{"compound": "InAs", "space_group": "F-43m", "system": "under a constant hydrostatic pressure of 8 GPa, in tension along [100], other stresses relaxed, stress and strain counted from the hydrostatic state", "method": "r2SCAN", "remark": "past the first instability in r2SCAN", "enthalpy per atom at 20% tensile strain relative to zero strain [meV/atom]": 191.0, "enthalpy per atom at 22.5% tensile strain relative to zero strain [meV/atom]": 243.0, "enthalpy per atom at 25% tensile strain relative to zero strain [meV/atom]": 299.1, "enthalpy per atom at 27.5% tensile strain relative to zero strain [meV/atom]": 357.3, "enthalpy per atom at 30% tensile strain relative to zero strain [meV/atom]": 416.2, "enthalpy per atom at 31.2% tensile strain relative to zero strain [meV/atom]": 445.0}
{"compound": "niobium trialuminide", "space_group": "No. 139", "system": "D022 structure, uniaxial tension along [001] at a constant hydrostatic pressure of 8 GPa, all other stress components relaxed, stress and strain measured from the hydrostatic state", "method": "r2SCAN", "enthalpy per atom at 1% tensile strain relative to zero strain [meV/atom]": 1.5, "enthalpy per atom at 2.5% tensile strain relative to zero strain [meV/atom]": 9.0, "enthalpy per atom at 5% tensile strain relative to zero strain [meV/atom]": 35.0, "enthalpy per atom at 7.5% tensile strain relative to zero strain [meV/atom]": 76.0, "enthalpy per atom at 10% tensile strain relative to zero strain [meV/atom]": 130.1, "enthalpy per atom at 12.5% tensile strain relative to zero strain [meV/atom]": 195.2}
{"compound": "zinc monoxide", "space_group": "No. 186", "system": "hexagonal wurtzite, hydrostatic pressure held at 4 GPa, stretched along [0001], other stresses kept at their hydrostatic values, stress and strain zeroed after pressurization", "method": "r2SCAN", "enthalpy per atom at 1% tensile strain relative to zero strain [meV/atom]": 0.6, "enthalpy per atom at 2.5% tensile strain relative to zero strain [meV/atom]": 3.3, "enthalpy per atom at 5% tensile strain relative to zero strain [meV/atom]": 13.7, "enthalpy per atom at 7.5% tensile strain relative to zero strain [meV/atom]": 32.0, "enthalpy per atom at 10% tensile strain relative to zero strain [meV/atom]": 58.8, "enthalpy per atom at 12.5% tensile strain relative to zero strain [meV/atom]": 94.2}
{"compound": "cobalt monoaluminide", "space_group": "No. 221", "system": "sheared along [001] on the (110) plane with hydrostatic pressure held at 8 GPa, remaining stresses relaxed, stress and strain referenced to the hydrostatically compressed crystal", "method": "r2SCAN", "remark": "run without spin, though a magnetic state lies lower at the highest stress", "strain enthalpy ΔH at shear strain γ = 21% [meV/atom]": 231.0, "strain enthalpy ΔH at shear strain γ = 24.5% [meV/atom]": 297.8, "strain enthalpy ΔH at shear strain γ = 28% [meV/atom]": 367.0, "strain enthalpy ΔH at shear strain γ = 31.5% [meV/atom]": 436.5, "strain enthalpy ΔH at shear strain γ = 35% [meV/atom]": 505.2}